Simulation summary

* [Pd(C3H2O4)(H2O)2] species in an aqueous medium, square planar, singlet, ligand bound by 2 carboxyl O; ligand, in any protonation state: malonate: B3LYP-D4/C-PCM with 12 explicit outer waters mean bond length from Pd to the ligand's carboxyl O 1.986 Å, mean bond length from Pd to water 2.058 Å, number of hydrogen bonds donated to the outer waters 4, number of hydrogen bonds accepted from the outer waters 5